Calculated properties

LDA on r2SCAN+rVV10 geometries gives a free-standing (110) film of 8 cation layers cut from monoclinic (P21/c) Hf0.5Zr0.5O2 (Hf and Zr in alternate planes, with 4 H2O taken up on each face per 38 Å² cell) (remark: not checked against measurements) an energy above the monoclinic bulk (space group P21/c), with H₂O referenced to the free molecule at 0 K of -336.8 meV per cation and a ΔE_bulk of the parent phase relative to the m-phase (P21/c) of 0.3 meV per cation.